Calculated properties

Task: estimate the r2SCAN molecular dynamics result for one impact of a neutral 25 eV Ar atom on Si(111), with one CH3 on each top Si atom (incident along the normal, aimed at a point 0.1 Å from the highest Si atom, on a line that passes 0.96 Å from H 2.3 Å above the top and 0.99 Å from H 2.3 Å above the top, slab at 0 K, depths below the host's highest atom, negative above it) (remark: one trajectory, not a mean).
Answer: kinetic energy of the slab (at 355.6 fs) 4.58 eV